{"compound": "PtCo₂NiSi₄", "space_group": "No. 6", "method": "PET-OMat-S (machine-learned potential)", "heat of formation [eV atom⁻¹]": -0.5}
{"compound": "LiAgB2C2", "space_group": "P-3m1", "method": "DFT-PBE", "heat of formation [eV atom⁻¹]": 0.0}
{"compound": "B₂NP", "space_group": "No. 160", "method": "PET-MAD-S 1.6 (machine-learned potential)", "heat of formation [eV atom⁻¹]": -0.3}
{"compound": "MnCoPt₃Ni₃", "space_group": "No. 115", "method": "SevenNet-l3i5 (machine-learned potential)", "heat of formation [eV atom⁻¹]": -0.2}
{"compound": "SnO2", "space_group": "P6222", "method": "DFT-PBE", "heat of formation [eV atom⁻¹]": -1.2, "measured": "SnO2 (tetragonal, P42/mnm): formation enthalpy = -580.7 kJ/mol, or -2.006 eV/atom (298 K)"}
{"compound": "W₃Re", "space_group": "No. 166", "method": "vdW-DF-C09", "remark": "doubtful: it includes the strain energy of another functional's geometry", "heat of formation [eV atom⁻¹]": 0.0}
{"compound": "PbSb₂Te₄", "space_group": "No. 166", "method": "rev-vdW-DF2", "heat of formation [eV atom⁻¹]": -0.2}
{"compound": "HfVO₄", "space_group": "No. 123", "method": "TPSS", "remark": "doubtful: it includes the strain energy of another functional's geometry", "heat of formation [eV atom⁻¹]": -2.8}